DFT results

Calculations on neutral Te_Sb (site 2 of 2) in GeSb2SeTe3 (No. 160) (28-atom host supercell, chemical potentials taken from the elemental phases) with PET-OMAD-S (machine-learned potential) yield a ΔEf of 0.0 eV.
Calculations on a sheet of ZrS2 (P-3m1) (3 layers) with r2SCAN yield an electron affinity (EA) of 5.4 eV.